Task: estimate the r²SCAN ΔSCF on r²SCAN+rVV10 geometries result for a Si atom (bonded to C and 3 Cl, and to Si of the surface) of intact adsorbed SiMeCl3 on bare (010) surface of NiSi (space group Pnma, b < a and b < c) (coverage 0.89 per nm²) (remark: its lab check passed, but had no case like this; the thin slab distorts; the surface is metastable, as it has a lower form; at best metastable, as a reacted form is lower).
Answer: Fermi-referenced Si 2p3/2 XPS binding energy calibrated to a single measured peak 101.39 eV, Si 2p3/2 relative binding energy (substrate line set to zero) 1.82 eV, Si 2p3/2 CLS in the initial-state approximation, relative to the substrate peak 1.25 eV and final-state relaxation term in BE(Si 2p3/2) − BE(substrate Si 2p3/2) 0.57 eV

Task: estimate the r²SCAN+rVV10 result for the short-circuited TiN(111)/wz-Zn$_{0.67}$Mg$_{0.33}$O(0001)/TiN(111) heterostructure with each electrode terminated by its N plane (8 cation planes thick, ordered alloy with zigzag chains of the rarer cation, rock-salt TiN strained to fit the film, abrupt single-domain model, at the interface that the polarization points toward) (remark: not checked against measurements; the electrode is strained by up to 6.1%; an electrode reconstructed).
Answer: number of contacts per unit area between film Zn and electrode Ti atoms 11.0 per nm², minimum d(Zn–Ti) across the interface (film Zn, electrode Ti) 2.98 angstrom, average Zn–Ti contact length (Zn in the film, Ti in the electrode) 3.20 angstrom, number of contacts per unit area between film Mg and electrode Ti atoms 11.0 per nm², minimum d(Mg–Ti) across the interface (film Mg, electrode Ti) 3.05 angstrom and average Mg–Ti contact length (Mg in the film, Ti in the electrode) 3.27 angstrom